Simulation summary

We ran DFT (r2SCAN) on oxygen vacancy (V_O) close to the interface between amorphous Al2O3 and amorphous SiO2 (6.1 Å into the amorphous SiO2 from interface 1, total charge 0, reaction: among the atoms of Si-Si + H2, a step that breaks H-H and forms Si-H and Si-H) (remark: one path at one site in one model; a more direct path may be much lower; may include a change elsewhere in the stack; not checked against measurements) and found that its TS energy referenced to the separated reactants, neutral site and gas-phase H2 is 0.98 eV. We ran scalar-relativistic Hartree-Fock on the O + Mn system (two neutral atoms in free space) (lowest electronic state found, head-on collision, vs. center-of-mass energy) (remark: not checked against measurements) and found that its minimum approach distance at an energy of 3000 eV is 0.2311 Å. We ran r2SCAN+rVV10 on the reaction Si-O + H2 → Si-H + H-O of one molecule with one Si-O bond in Si2N2O with an amorphous structure (at the saddle point, single site chosen for low TS energy (bond length 1.64 Å, attacked Si bound to 1 O and 3 N, leaving O bound to 2 Si at 115° to the reacting bond)) (remark: a learned potential made the glass; the attacked bond doesn't fully break) and found that its imaginary-mode wavenumber with the rest of the host held rigid is 1187 cm⁻¹, its interatomic distance from the attacked Si center to the leaving-group O is 1.79 Å, its d(Si–H) between the attacked atom and the attacking atom from the molecule is 1.66 Å, its attacking hydrogen–transferred hydrogen separation is 1.16 Å and its distance between the leaving O and the transferred H is 1.16 Å. We ran r2SCAN+rVV10 on free-standing pentagonal PdSe2 ML with Se on one Pd site and found that its thermodynamically stable charge state with the Fermi level at mid-gap is 0.00 e. When orthorhombic K4P3 (Cmcm) (crystal structure from r²SCAN, cell edges a, b, c in order of increasing length) is calculated with DFT (r2SCAN) (remark: without dispersion, so weakly bound layers or chains may lie too far apart), the G/A (ballistic) across (001) is 0.0549 ×10¹⁵ S/m², the G/A (ballistic) across (100) is 0.184 ×10¹⁵ S/m², the G/A (ballistic) across (010) is 0.0232 ×10¹⁵ S/m², the G/A (ballistic) across (110) is 0.168 ×10¹⁵ S/m², the G/A (ballistic) across (101) is 0.174 ×10¹⁵ S/m² and the G/A (ballistic) across (011) is 0.0369 ×10¹⁵ S/m². When Mo((CH3)3CN)2(N(CH3)2) adsorbed on Mo/N-terminated β-Mo2N(001) is calculated with RPBE//rev-vdW-DF2 (remark: the same calculation in rev-vdW-DF2 missed its lab check; the program warned about an electronic state), the ΔE_f [Mo(s), CH4(g), NH3(g), H2(g) reference] is 9.37 eV. We ran r2SCAN+rVV10 on the rutile modification of TiO2 (pseudomorphic (111) layer, equibiaxial strain +0.5%, crystal symmetry C2/c) (remark: not checked against measurements; its symmetry isn't settled) and found that its computed band gap E_g is 2.2 eV. We ran RPBE//r2SCAN+rVV10 on the ligand transfer F* + GeCl4 → Cl* + GeFCl3, which hands Cl to a top In atom (originally bonded to 6 F) on InF3(01-12) slab (lateral cell area of 1.17 nm²) (remark: r2SCAN+rVV10 missed its lab check on barriers; this method's largest rise lies between other states) and found that its energy barrier from the adsorbed state is -0.18 eV, its E_TS − E_separated reactants is 0.68 eV, its reverse barrier from the adsorbed products is 0.27 eV and its max_(i<j) (E_j − E_i) along the reaction path, including desorption is 0.87 eV. We ran DFT-PBEsol on Pca2_1 HfO2:(Gd,Ti) with 12.5% Gd and 6.25% Ti on the cation sublattice and 3.12% charge-compensating V_O on the O sublattice (fully relaxed Hf26Gd4Ti2O62 supercell, one special quasi-random structure) (remark: not checked against measurements; the polar phase is strongly distorted) and found that its lattice parameter a is 5.207 Å, its b-axis length is 5.076 Å and its c-axis lattice constant is 5.085 Å. When gaseous Sb(OEt)⁺ (doublet, cation of: ethoxoantimony) is calculated with ωB97X-D3(BJ), the internuclear separation R(Sb–O) is 1.858 Å. We ran r2SCAN+rVV10 on 2D SnSe (monolayer, SnS prototype) (ε_xx = ε_yy = +2%, geometry optimized from a polar structure) (remark: not checked against measurements) and found that its shortest Sn–Se bond length for 5-coordinate Sn is 2.69 Å and its longest Sn-Se distance for 5-coordinate Sn is 3.46 Å. When the intrinsic stacking fault (ISF) on (111) in cubic SiC (F-43m) (2% biaxial tensile strain in the plane) is calculated with PBEsol on r2SCAN geometries, the electron potential energy discontinuity at the fault, positive if higher on the cation-face side is 0.278 eV.